monoclinic HfO2 (space group P21/c), C on O's site next to N on O's site, charge +1, on the O site with 3 Hf at 2.04 to 2.14 Å
functional: r²SCAN
net Bader charge of one hafnium atom located 2.0 Å from the centre of the defect: 2.47 e
mean Bader charge on 2 O atoms at 2.6 Å from the defect centre: -1.33 e
net Bader charge of one hafnium atom located 2.6 Å from the centre of the defect: 2.56 e
net Bader charge of one hafnium atom located 2.7 Å from the centre of the defect: 2.61 e
net Bader charge of one oxygen atom located 2.8 Å from the centre of the defect: -1.26 e
mean Bader charge on 2 O atoms at 2.9 Å from the defect centre: -1.35 e